Simulation summary

Li3BiZn2O6 (C2/m) by r2SCAN+rVV10 → density 6.37 g/cm³, energy above competing phases 12 meV/atom, cohesive energy 4.01 eV/atom
Ni3Ge2 (P-6m2, No. 187) by r²SCAN → density 8.37 g/cm³, energy above competing phases 48 meV/atom, cohesive energy 4.57 eV/atom, states at Fermi level 0.43 per eV per atom
Co2Ir3Zn3 (P-6m2, No. 187) by r²SCAN → density 13.91 g/cm³, energy above competing phases 137 meV/atom, cohesive energy 4.45 eV/atom, states at Fermi level 0.58 per eV per atom
V2FePd3 (P4/mmm, No. 123), nonmagnetic calculation by r²SCAN → density 9.84 g/cm³, cohesive energy 4.49 eV/atom, states at Fermi level 0.848 per eV per atom
LuScAs2 (I41/amd) by r²SCAN → density 7.07 g/cm³, energy above competing phases 11 meV/atom, cohesive energy 5.16 eV/atom, states at Fermi level 0.10 per eV per atom
HfW4C5 (P6_3/mmc, No. 194) by r²SCAN → density 15.09 g/cm³, energy above competing phases 47 meV/atom, cohesive energy 7.94 eV/atom, states at Fermi level 0.10 per eV per atom
Zn2SnGeN4 (Pmn2_1, No. 31) by r²SCAN → density 6.36 g/cm³, energy above competing phases 11 meV/atom, cohesive energy 3.86 eV/atom
La2WO6 (P-62c, No. 190) by r2SCAN+U → density 6.95 g/cm³
AcNi2As2 (I4/mmm, No. 139) by r²SCAN → density 9.06 g/cm³, energy above competing phases 37 meV/atom, cohesive energy 4.56 eV/atom, states at Fermi level 0.44 per eV per atom
LiBSe2 (I-42d) by r2SCAN+rVV10 → density 4.15 g/cm³, energy above competing phases 8 meV/atom, cohesive energy 4.00 eV/atom
Ba24Ca24Mg23Si3P46 (Cm, No. 8) by LAK → density 3.26 g/cm³, energy above competing phases 29 meV/atom
Co3O2(CO3) (Amm2, No. 38) by r2SCAN+rVV10 → density 4.20 g/cm³, energy above competing phases 298 meV/atom, cohesive energy 5.16 eV/atom
La2ScGaO6 (P2_1/c, No. 14) by r²SCAN → density 6.46 g/cm³, energy above competing phases 9 meV/atom, cohesive energy 6.57 eV/atom
Sc5As2 (Cmcm, No. 63) by GGA-PBEsol → density 4.49 g/cm³, energy above competing phases 40 meV/atom, states at Fermi level 1.04 per eV per atom
Ba2GaTaO6 (P-3m1, No. 164) by r²SCAN → density 7.61 g/cm³, energy above competing phases 15 meV/atom, cohesive energy 6.19 eV/atom
Cu15RhB16Se16S16 (P1, No. 1) by r2SCANh → density 5.03 g/cm³